Simulation summary

Crystal  Symmetry  Case  measured  Method  Remark  Result
orthorhombic MgCu$_{2}$O$_{4}$  Imma  neutral missing copper atom (6-fold site), 28-atom supercell, elemental reference states  -  MACE-MPA-0 (machine-learned potential)  doubtful: it relaxed to a cell whose proportions differ from the given one's by over 8%  formation energy E$_{f}$ 4.0 eV
rhombohedral SnS$_{2}$  R$\bar{3}$m  silver incorporated on the tin sublattice (site 1 of 2), 1 out of 12  -  MVS  doubtful: the moment doesn't fit the electron count, so bands are partly filled on this k-mesh  net spin magnetization integrated over the cell 0.790 Bohr magnetons; maximum spin magnetic moment on a single atom 0.132 Bohr magnetons
tetragonal TiMnGa$_{4}$  P4/mmm  vanadium incorporated on the titanium sublattice, 1 out of 4  -  SevenNet-l3i5 (machine-learned potential)  -  substitution energy E$_{sub}$ 0.2 eV
cubic YbHg(110) surface  Pm$\bar{3}$m  13.0 Å thick  -  DFT (r2SCAN)  -  ⟨d$_{NN}$⟩ 3.168 angstrom; film thickness (nucleus to nucleus) 10.45 angstrom; shortest interatomic distance 3.141 angstrom
Pt4Cu5  I4/mmm  (100) surface, 7.9 Å film  -  hybrid DFT (HSE06)  doubtful  density of states N(E) averaged over approximately E$_{F}$ ± 0.2 eV 0.338 states/eV per atom
ZrNi2Si2  I4/mmm  -  -  AM05  -  density of states N(E) averaged over approximately E$_{F}$ ± 0.4 eV 0.598 states/eV per atom
monoclinic BaPd$_{2}$SnSb(010) surface  P2$_{1}$/m  7.0 Å thick  -  DFT (r2SCAN)  -  surface energy per unit area 0.8 J/m²
tetragonal Sc$_{4}$FeGa$_{3}$  P4/mmm  -  -  MACE-MPA-0 (machine-learned potential)  -  second-order elastic constant C$_{44}$ 56.40 GPa; isotropic Poisson ratio (VRH) 0.302; longitudinal wave speed c$_{L}$ in a polycrystal 5.200 km/s; transverse wave speed c$_{T}$ in a polycrystalline solid 2.771 km/s; Debye characteristic temperature from elastic data 351.7 K
orthorhombic BaSi2  Pnma  -  band gap = 1.3 eV (orthorhombic, BaSi2 type, 300 K, indirect; one of two listed values)  PBEsol+SOC  -  calculated widest band gap in the vicinity of the Fermi level 0.774 eV; calculated ε(lowest unoccupied) − ε(highest occupied) 0.774 eV
trigonal Fe$_{2}$Ga$_{3}$(0001) surface  P$\bar{3}$m1  4.9 Å thick  -  HSEsol  -  workfunction 4.6 eV
Ti2Ni  Cmcm  (010) surface, 8.6 Å film  -  DFT (PBEsol)  -  surface energy per unit area 2.4 J/m²
tetragonal Ta$_{5}$Mo$_{4}$  I4/mmm  -  -  mBEEF  doubtful: it includes the strain energy of another functional's geometry  formation energy per atom -0.2 eV atom⁻¹
tetragonal TiAg$_{3}$Zn$_{12}$  P4/mmm  indium incorporated on the silver sublattice (site 1 of 2), 1 out of 6  -  r2SCAN+SOC  -  density of states N(E) averaged over approximately E$_{F}$ ± 0.4 eV 0.326 states/eV per atom
tetragonal VWGeSi$_{3}$  P4mm  gallium incorporated on the germanium sublattice, 1 out of 4  -  hybrid DFT (HSE06)  -  density of states N(E) averaged over approximately E$_{F}$ ± 0.4 eV 0.270 states/eV per atom
orthorhombic ordered Sn$_{0.625}$Ge$_{0.375}$O  Pmm2  isolated sheet, 1-layer-thick film  -  GW (G0W0 from r2SCAN)  -  calculated bandgap energy 2.5 eV
monoclinic ZrTeSe$_{4}$  C2/m  isolated sheet, 2 layers thick  -  HSE06+D3  -  energy of cleavage 0.2 J/m²